Calculated properties

Crystal, System, Theory, Remark, Ground-state spin multiplicity
gaseous NO2⁻, anion of: nitrogen dioxide, ωB97M-V//ωB97X-D3(BJ), -, 1
gaseous V(OMe)3, name: trimethoxovanadium, ωB97M-V//ωB97X-D3(BJ), -, 3
gaseous CrH⁻, anion of: chromium monohydride, ωB97M-V//ωB97X-D3(BJ), a ground state's spin is unsure; spin-contaminated, 5
gaseous TaO⁺, cation of: tantalum monoxide, ωB97M-V//ωB97X-D3(BJ), -, 3
gaseous TaI2⁺, cation of: tantalum diiodide, ωB97M-V//ωB97X-D3(BJ), -, 3
gaseous W(O)H2⁻, anion of: dihydridooxotungsten, ωB97M-V//ωB97X-D3(BJ), a ground state's spin is unsure, 2
gaseous TaOF2⁻, anion of: difluorooxotantalum, ωB97M-V//ωB97X-D3(BJ), -, 1
gaseous CoH2F⁺, "rearranged, cation of: fluorodihydridocobalt", ωB97M-V//ωB97X-D3(BJ), -, 4
gaseous Mo(CO)(PF3)⁻, anion of: carbonyl(trifluorophosphine)molybdenum, ωB97M-V//ωB97X-D3(BJ), -, 2
gaseous B(PH3)⁺, cation of: (phosphine)boron, ωB97M-V//ωB97X-D3(BJ), -, 1
gaseous GaHBr⁻, anion of: bromohydridogallium, ωB97M-V//ωB97X-D3(BJ), -, 1
gaseous Ti(SH)2⁺, cation of: bis(sulfanyl)titanium, ωB97M-V//ωB97X-D3(BJ), -, 2
gaseous CrO2Br⁻, anion of: bromodioxochromium, ωB97M-V//ωB97X-D3(BJ), -, 3
gaseous CuBr2, -, ωB97M-V//PBE0-D3(BJ), -, 2
gaseous FeF(CO)3⁺, cation of: tricarbonylfluoroiron, ωB97M-V//ωB97X-D3(BJ), -, 5
gaseous Cu(iPr-amd), "iPr-amd: N,N'-diisopropylacetamidinate", ωB97M-V//PBE0-D3(BJ), -, 1